Task: estimate the HSE result for BaGaSiH (P63/mmc).
Answer: theoretical band gap 0.45 eV

Task: estimate the HSE result for RbLuF4 (P4/mmm).
Answer: cell volume per atom 15.9 Å^3/atom

Q: What does optB88-vdW give for orthorhombic PdSe2?
A: The total magnetic moment per atom is 0.00 Bohr magnetons per atom.

Q: What does r²SCAN give for BeCN2 (I-4m2)?
A: The electronic contribution to the dielectric constant from r2SCAN is 3.49.

Q: What does GGA-PBE give for Ag2Te (R3)?
A: The density is 3.77 g/cm3, the decomposition energy (negative if stable) is 112 meV/atom and the atomisation energy per atom is 2.43 eV atom⁻¹.
In experiments on Ag2Te (P21/c), the density is 8.318 g/cm³ and the cohesive energy is 2.82 eV per atom (heats of formation).

Q: What does GGA-PBE give for Zr5Ta3C8 (R-3m)?
A: The density is 9.27 g/cm3, the atomisation energy per atom is 8.19 eV atom⁻¹ and the density of states at the Fermi energy is 0.28 per eV per atom.

Q: What does r²SCAN give for Tc2AlSi (Fm-3m)?
A: The total magnetic moment per atom is 0.00 Bohr magnetons per atom.

Task: estimate the r²SCAN result for Mn2TiGe (Fm-3m).
Answer: density 6.83 g/cm3, atomisation energy per atom 4.03 eV atom⁻¹ and density of states at the Fermi energy 0.56 per eV per atom

Q: What does r²SCAN give for Ba2Mg3Si2N6 (C2/m) (spin polarisation off)?
A: The theoretical band gap is 2.69 eV.

Task: estimate the GGA-PBE result for FeTiS2 (P21/m).
Answer: density 4.81 g/cm3, decomposition energy (negative if stable) 138 meV/atom, atomisation energy per atom 4.99 eV atom⁻¹ and density of states at the Fermi energy 0.70 per eV per atom

Q: What does r²SCAN give for Li3AsF6 (P1)?
A: The total magnetic moment per atom is 0.00 Bohr magnetons per atom.

Task: estimate the GGA-PBE result for CsPbLuF6 (C2/m).
Answer: total magnetic moment per atom 0.00 Bohr magnetons per atom

Task: estimate the the learned potential PET-MAD (at r2SCAN's structures) result for Cs4Ge9 (I4mm).
Answer: formation energy predicted by a machine-learning potential -0.182 eV atom⁻¹, MLIP energy relative to the mixture or to the other trial 20 meV/atom and MLIP pressure at the DFT cell 0.0 GPa

Task: estimate the r2SCAN+rVV10 result for KBaRuO4 (P4/nmm).
Answer: ΔEf -1.96 eV atom⁻¹

Q: What does r²SCAN give for K2MgCdBr6 (P21/c)?
A: The ΔEf is -1.64 eV atom⁻¹.

Q: What does r²SCAN give for YZrBi (I4/mmm)?
A: The density is 8.10 g/cm3, the atomisation energy per atom is 4.71 eV atom⁻¹ and the density of states at the Fermi energy is 0.866 per eV per atom.

Q: What does r²SCAN give for Ac3Pt5Si (P-62m)?
A: The mismatch between the occupied Pt d states and those of Cu is 0.19 eV.

Task: estimate the HSEsol result for KSb2 (C2/m).
Answer: cell volume per atom 34.5 Å^3/atom

Task: estimate the r²SCAN result for Na3BaMnO5 (P1).
Answer: cell volume per atom 14.1 Å^3/atom

Q: What does r2SCAN with spin-orbit coupling give for Cs2AuO2I (P21/m)?
A: The VBM spin splitting (r2SCAN) is 0.000 meV, the valence-band-edge Rashba constant calculated with r²SCAN is 0.00 eV Å, the conduction-band-edge spin splitting calculated with r²SCAN is 0.000 meV, the r2SCAN Rashba coefficient αR at the CBM is 0.00 eV Å and the ΔE_valley (VBM, r2SCAN) is 0.000 meV.

Q: What does r²SCAN give for V2SbS4Cl3 (P3) (remark: the magnetic order is undecided)?
A: The maximum local magnetic moment is 0.94 Bohr magnetons, the Js is 0.09 T and the energy of the lowest non-ferromagnetic order relative to the ferromagnetic state is 0.0 meV per magnetic atom.

Task: estimate the r2SCAN+rVV10 result for Ag2PdCl6 (P-31m).
Answer: density 4.58 g/cm3, decomposition energy (negative if stable) 6 meV/atom and atomisation energy per atom 2.74 eV atom⁻¹

Q: What does r²SCAN give for LaPt3Be2 (P6/mmm)?
A: The density is 13.14 g/cm3, the atomisation energy per atom is 5.78 eV atom⁻¹ and the density of states at the Fermi energy is 0.30 per eV per atom.

Q: What does r²SCAN give for NaTmO2 (R-3m)?
A: The ΔEf is -3.15 eV atom⁻¹.